When WMoBi4O12 (Cm) is calculated with PET-OMat-S+D3(BJ) (machine-learned potential) (remark: doubtful: the cell and its end members may not have kept one structure), the alloy formation enthalpy from the C2/m parent compounds Bi2WO6 and Bi2MoO6 is -0.835 meV per atom.